First-principles data

We ran r2SCAN shifted to the HSE06 gap on GdAmV2O8 (space group I-4m2) and found that its ordinary refractive index at 589 nm is 2.02 and its index of refraction for c-polarized light (589 nm) is 2.18.
We ran r2SCAN+rVV10 shifted to the HSE06 gap on NaB3H8 (space group Pmn21) and found that its index of refraction along a at a wavelength of 589 nm is 1.72, its refractive index nb at 589 nm is 1.71 and its index of refraction for c-polarized light (589 nm) is 1.64.
We ran r2SCAN+rVV10 shifted to the HSE06 gap on HgInAlSe4 (space group I-4) and found that its ordinary refractive index at 589 nm is 2.95 and its index of refraction for c-polarized light (589 nm) is 2.94.
When C20H14ClN (space group P-1) is calculated with r2SCAN+rVV10 shifted to the HSE06 gap, the refractive index for 589 nm light polarised at an angle of 20° to the b-axis is 1.63, the 589 nm refractive index for polarization 40° off the c-axis is 2.03 and the refractive index at 589 nm for light polarized at 53° to a is 2.24.
When Rb3UTe4 (space group P2/c) is calculated with r2SCAN+rVV10 shifted to the HSE06 gap, the refractive index nb at 589 nm is 2.60, the refractive index at 589 nm for light polarized at 30° to a is 2.45 and the 589 nm refractive index for polarization 50° off the c-axis is 2.78.
We ran r2SCAN+rVV10 shifted to the HSE06 gap on C30H24Cl2CuN4O2 (space group P-1) and found that its refractive index at 589 nm for light polarized at 34° to a is 1.73, its 589 nm refractive index for polarization 31° off the c-axis is 1.93 and its refractive index at 589 nm for light polarized at 56° to a is 2.03.
When Li12Mn2O9 (space group P1) is calculated with r2SCAN+U shifted to the HSE06 gap, the refractive index at 589 nm for light polarized at 39° to a is 1.77, the refractive index at 589 nm for light polarized at 59° to a is 1.82 and the 589 nm refractive index for polarization 37° off the c-axis is 1.82.
When C10H11F4N3O6 (space group C2) is calculated with r2SCAN+rVV10 shifted to the HSE06 gap, the refractive index n for 589 nm light polarised nearly normal to the b–c plane is 1.59, the refractive index nb at 589 nm is 1.60 and the 589 nm refractive index for polarization 9° off the c-axis is 1.67.
We ran r2SCAN shifted to the HSE06 gap on ZrCuSiAs-type LaZnAsO (space group P4/nmm) and found that its ordinary refractive index at 589 nm is 3.37 and its index of refraction for c-polarized light (589 nm) is 3.07.
We ran r2SCAN shifted to the HSE06 gap on SrPt(PO4)2 (space group C2/c) and found that its 589 nm refractive index for polarization 24° off the c-axis is 1.85, its refractive index nb at 589 nm is 1.92 and its refractive index at 589 nm for light polarized at 49° to a is 1.94.
When CaGeBr4 (space group C2) is calculated with r2SCAN+rVV10 shifted to the HSE06 gap, the refractive index n for 589 nm light polarised nearly normal to the b–c plane is 2.10, the refractive index nb at 589 nm is 2.16 and the 589 nm refractive index for polarization 7° off the c-axis is 2.19.
When RbAgB2Br8 (space group R-3) is calculated with r2SCAN+rVV10 shifted to the HSE06 gap, the ordinary refractive index at 589 nm is 1.93 and the index of refraction for c-polarized light (589 nm) is 1.92.